DFT results

[r2SCAN] cubic Bi3Ga5O12 in No. 230: electronic part of the relative permittivity (ε_el) = 4.99, ε_ion = 48.8, optical index n = 2.23, double refraction = 0.000, R (below E_g) = 0.145, electronic dipole polarizability = 33.5 Å³ per formula unit
[r2SCAN] tetragonal La2SF4 in No. 136: electronic part of the relative permittivity (ε_el) = 3.84, ε_ion = 10.9, optical index n = 1.96, double refraction = 0.004, R (below E_g) = 0.105, electronic dipole polarizability = 13.0 Å³ per formula unit
[r2SCAN] tetragonal LaAuO in No. 129: electronic part of the relative permittivity (ε_el) = 12.4, ε_ion = 11.8, optical index n = 3.52, double refraction = 1.078, R (below E_g) = 0.311, electronic dipole polarizability = 11.7 Å³ per formula unit
[r²SCAN+U and HSE06] CoGeO3 in C2/c: electronic part of the relative permittivity (ε_el) = 3.67, ε_ion = 5.02, optical index n = 1.92, double refraction = 0.053, R (below E_g) = 0.099, electronic dipole polarizability = 6.23 Å³ per formula unit
[r²SCAN and r²SCAN+rVV10] rhombohedral Mg3Ga2Se6 in No. 146: electronic part of the relative permittivity (ε_el) = 5.23, ε_ion = 2.89, optical index n = 2.29, double refraction = 0.016, R (below E_g) = 0.153, electronic dipole polarizability = 40.0 Å³ per formula unit
[HSE06] monoclinic SnGe3S4 in No. 6: electronic part of the relative permittivity (ε_el) = 10.8, optical index n = 3.29, double refraction = 0.180, R (below E_g) = 0.284, electronic dipole polarizability = 32.0 Å³ per formula unit
[HSE06] monoclinic KAsSe2 in No. 9: electronic part of the relative permittivity (ε_el) = 4.95, optical index n = 2.23, double refraction = 0.387, R (below E_g) = 0.144, electronic dipole polarizability = 16.4 Å³ per formula unit
[HSE06] triclinic NiU3O10 in No. 2: electronic part of the relative permittivity (ε_el) = 4.40, optical index n = 2.10, double refraction = 0.149, R (below E_g) = 0.125, electronic dipole polarizability = 25.6 Å³ per formula unit
[r²SCAN and PBEsol+U] CeCuS2 in P21/c: electronic part of the relative permittivity (ε_el) = 9.85, ε_ion = 11.2, optical index n = 3.14, double refraction = 0.169, R (below E_g) = 0.267, electronic dipole polarizability = 14.4 Å³ per formula unit
[r2SCAN] orthorhombic HoSeF in No. 62: electronic part of the relative permittivity (ε_el) = 4.75, ε_ion = 7.73, optical index n = 2.18, double refraction = 0.211, R (below E_g) = 0.138, electronic dipole polarizability = 8.36 Å³ per formula unit
[HSE06] CaMn3Sn4O12 in Im-3: electronic part of the relative permittivity (ε_el) = 4.06, optical index n = 2.01, double refraction = 0.000, R (below E_g) = 0.113, electronic dipole polarizability = 28.7 Å³ per formula unit
[HSE06] Na2SnTeO6 in P21/c: electronic part of the relative permittivity (ε_el) = 3.66, optical index n = 1.91, double refraction = 0.010, R (below E_g) = 0.098, electronic dipole polarizability = 12.8 Å³ per formula unit